DFT results

## Cs2AgNbTe4 in Fddd
G0W0 from r2SCAN (with r2SCAN's spin-orbit coupling added) results
calculated smallest direct gap from G0W0 with spin-orbit coupling: 2.41 eV
calculated E_g,dir − E_g (G0W0+SOC): 0.16 eV

## KAsClF3 in Pbca
G0W0 from r2SCAN (with r2SCAN's spin-orbit coupling added) results
calculated smallest direct gap from G0W0 with spin-orbit coupling: 8.00 eV
calculated E_g,dir − E_g (G0W0+SOC): 0.03 eV

## HfTeO5 in P21/c
G0W0 from r2SCAN (with r2SCAN's spin-orbit coupling added) results
calculated smallest direct gap from G0W0 with spin-orbit coupling: 4.73 eV
calculated E_g,dir − E_g (G0W0+SOC): 0.00 eV

## tetragonal LaBiOS2
G0W0 from r2SCAN (with r2SCAN's spin-orbit coupling added) results
calculated smallest direct gap from G0W0 with spin-orbit coupling: 0.84 eV
calculated E_g,dir − E_g (G0W0+SOC): 0.00 eV

## Ag2HgSiTeS3 in Cm
G0W0 from r2SCAN (with r2SCAN's spin-orbit coupling added) results
calculated smallest direct gap from G0W0 with spin-orbit coupling: 1.40 eV
calculated E_g,dir − E_g (G0W0+SOC): 0.20 eV

## silver zinc indium telluride AgZn2InTe4 in I-4
G0W0 from r2SCAN (with r2SCAN's spin-orbit coupling added) results
calculated smallest direct gap from G0W0 with spin-orbit coupling: 1.24 eV
calculated E_g,dir − E_g (G0W0+SOC): 0.00 eV

## SiSeS in P21/c
G0W0 from r2SCAN (with r2SCAN's spin-orbit coupling added) results
calculated smallest direct gap from G0W0 with spin-orbit coupling: 4.50 eV
calculated E_g,dir − E_g (G0W0+SOC): 0.05 eV

## mercury beryllium selenide Hg4BeSe5 in I-4
G0W0 from r2SCAN (with r2SCAN's spin-orbit coupling added) results
calculated smallest direct gap from G0W0 with spin-orbit coupling: 0.43 eV
calculated E_g,dir − E_g (G0W0+SOC): 0.00 eV

## cesium tin selenide CsSnSe3 in P-1
G0W0 from r2SCAN (with r2SCAN's spin-orbit coupling added) results
calculated smallest direct gap from G0W0 with spin-orbit coupling: 2.49 eV
calculated E_g,dir − E_g (G0W0+SOC): 0.26 eV

## hafnium zirconium oxide Hf3ZrO8 in P-1
G0W0 from r2SCAN (with r2SCAN's spin-orbit coupling added) results
calculated smallest direct gap from G0W0 with spin-orbit coupling: 6.04 eV
calculated E_g,dir − E_g (G0W0+SOC): 0.06 eV

## MgAl2SiN4 in I-42m
G0W0 from r2SCAN results
calculated smallest direct gap from G0W0 with spin-orbit coupling: 5.51 eV
calculated E_g,dir − E_g (G0W0+SOC): 0.23 eV

## LiGa(PO4)F in P-1
G0W0 from r2SCAN (with r2SCAN's spin-orbit coupling added) results
calculated smallest direct gap from G0W0 with spin-orbit coupling: 8.36 eV
calculated E_g,dir − E_g (G0W0+SOC): 0.00 eV

## lithium scandium oxide LiScO2 in I4_1/amd
G0W0 from r2SCAN results
calculated smallest direct gap from G0W0 with spin-orbit coupling: 6.78 eV
calculated E_g,dir − E_g (G0W0+SOC): 0.00 eV

## HgC3NH10I3 in P21/c
G0W0 from r2SCAN (with r2SCAN's spin-orbit coupling added) results
calculated smallest direct gap from G0W0 with spin-orbit coupling: 3.85 eV
calculated E_g,dir − E_g (G0W0+SOC): 0.00 eV

## Zn2SeS in P-4m2
G0W0 from r2SCAN (with r2SCAN's spin-orbit coupling added) results
calculated smallest direct gap from G0W0 with spin-orbit coupling: 3.05 eV
calculated E_g,dir − E_g (G0W0+SOC): 0.00 eV

## GaAlAsP in R3m
G0W0 from r2SCAN (with r2SCAN's spin-orbit coupling added) results
calculated smallest direct gap from G0W0 with spin-orbit coupling: 2.28 eV
calculated E_g,dir − E_g (G0W0+SOC): 0.00 eV

## MgSnAsP in Cc
G0W0 from r2SCAN (with r2SCAN's spin-orbit coupling added) results
calculated smallest direct gap from G0W0 with spin-orbit coupling: 1.78 eV
calculated E_g,dir − E_g (G0W0+SOC): 0.00 eV

## Ca4Al2Si2O11 in C2
G0W0 from r2SCAN results
calculated smallest direct gap from G0W0 with spin-orbit coupling: 7.82 eV
calculated E_g,dir − E_g (G0W0+SOC): 0.01 eV

## lithium aluminum selenide LiAlSe2 in I-42d
G0W0 from r2SCAN (with r2SCAN's spin-orbit coupling added) results
calculated smallest direct gap from G0W0 with spin-orbit coupling: 4.78 eV
calculated E_g,dir − E_g (G0W0+SOC): 0.00 eV

## MgGa3As3Te in R3m
G0W0 from r2SCAN (with r2SCAN's spin-orbit coupling added) results
calculated smallest direct gap from G0W0 with spin-orbit coupling: 1.18 eV
calculated E_g,dir − E_g (G0W0+SOC): 0.03 eV

## defect chalcopyrite CdGa2Se4
G0W0 from r2SCAN (with r2SCAN's spin-orbit coupling added) results
calculated smallest direct gap from G0W0 with spin-orbit coupling: 2.67 eV
calculated E_g,dir − E_g (G0W0+SOC): 0.00 eV

## MgTa2O6 in P42/mnm
G0W0 from r2SCAN (with r2SCAN's spin-orbit coupling added) results
calculated smallest direct gap from G0W0 with spin-orbit coupling: 4.85 eV
calculated E_g,dir − E_g (G0W0+SOC): 0.05 eV

## Sb2TeSe2 in R-3m
G0W0 from r2SCAN (with r2SCAN's spin-orbit coupling added) results
calculated smallest direct gap from G0W0 with spin-orbit coupling: 0.51 eV
calculated E_g,dir − E_g (G0W0+SOC): 0.00 eV

## Cd3Te2S in P3m1
G0W0 from r2SCAN (with r2SCAN's spin-orbit coupling added) results
calculated smallest direct gap from G0W0 with spin-orbit coupling: 0.97 eV
calculated E_g,dir − E_g (G0W0+SOC): 0.00 eV